1. an isolated pair of neutral Mg and Ta atoms, lowest electronic state found, relative to the separate atoms: scalar-relativistic LDA (remark: not checked against measurements; lacks spin-orbit coupling, which matters here) potential energy of interaction with the atoms 1.5 Å apart 13.94 eV, potential energy of interaction with the atoms 1.6 Å apart 9.757 eV, potential energy of interaction with the atoms 1.8 Å apart 4.836 eV, potential energy of interaction with the atoms 2 Å apart 1.973 eV, potential energy of interaction with the atoms 2.2 Å apart 0.374 eV, potential energy of interaction with the atoms 2.4 Å apart -0.433 eV
2. free pair of neutral carbon and lanthanum atoms, lowest electronic state found, relative to the separated-atom limit: scalar-relativistic Hartree-Fock (remark: not checked against measurements) potential energy of interaction with the atoms 0.15 Å apart 11007.0 eV, potential energy of interaction with the atoms 0.2 Å apart 6313.0 eV, potential energy of interaction with the atoms 0.25 Å apart 3893.1 eV, potential energy of interaction with the atoms 0.3 Å apart 2565.8 eV, potential energy of interaction with the atoms 0.35 Å apart 1786.6 eV, potential energy of interaction with the atoms 0.4 Å apart 1287.2 eV
3. free pair of neutral germanium and bromine atoms, lowest electronic state found, relative to the separated-atom limit: scalar-relativistic LDA (remark: not checked against measurements) potential energy of interaction with the atoms 2 Å apart -3.592 eV
4. free pair of neutral boron and hafnium atoms, lowest electronic state found, relative to the separated-atom limit: scalar-relativistic MP2 (remark: not checked against measurements) potential energy of interaction with the atoms 0.15 Å apart 10614.6 eV, potential energy of interaction with the atoms 0.2 Å apart 5843.0 eV, potential energy of interaction with the atoms 0.25 Å apart 3539.4 eV, potential energy of interaction with the atoms 0.35 Å apart 1561.9 eV, potential energy of interaction with the atoms 0.4 Å apart 1085.0 eV, potential energy of interaction with the atoms 0.45 Å apart 770.3 eV
5. free pair of neutral iodine and tungsten atoms, lowest electronic state found, relative to the separated-atom limit: scalar-relativistic PBE0 (remark: not checked against measurements; lacks spin-orbit coupling, which matters here) potential energy of interaction with the atoms 1.2 Å apart 134.1 eV, potential energy of interaction with the atoms 1.3 Å apart 89.98 eV, potential energy of interaction with the atoms 1.4 Å apart 60.57 eV, potential energy of interaction with the atoms 1.5 Å apart 39.81 eV, potential energy of interaction with the atoms 1.6 Å apart 25.70 eV, potential energy of interaction with the atoms 1.8 Å apart 9.563 eV
6. an isolated pair of neutral Be and Ca atoms, lowest electronic state found, relative to the separate atoms: scalar-relativistic MP2 (remark: not checked against measurements; less sure, as one determinant describes the pair poorly) potential energy of interaction with the atoms 1.2 Å apart 14.37 eV, potential energy of interaction with the atoms 1.3 Å apart 10.84 eV, potential energy of interaction with the atoms 1.4 Å apart 8.511 eV, potential energy of interaction with the atoms 1.5 Å apart 6.892 eV, potential energy of interaction with the atoms 1.6 Å apart 5.697 eV, potential energy of interaction with the atoms 1.8 Å apart 4.042 eV
7. free pair of neutral germanium and hafnium atoms, lowest electronic state found, relative to the separated-atom limit: scalar-relativistic Hartree-Fock (remark: not checked against measurements) potential energy of interaction with the atoms 0.35 Å apart 8030.5 eV, potential energy of interaction with the atoms 0.4 Å apart 5419.5 eV, potential energy of interaction with the atoms 0.45 Å apart 3794.5 eV, potential energy of interaction with the atoms 0.5 Å apart 2728.0 eV, potential energy of interaction with the atoms 0.6 Å apart 1459.1 eV, potential energy of interaction with the atoms 0.7 Å apart 798.3 eV
8. free pair of neutral oxygen and silver atoms, lowest electronic state found, relative to the separated-atom limit: scalar-relativistic CCSD(T) (remark: not checked against measurements) potential energy of interaction with the atoms 1.8 Å apart -1.543 eV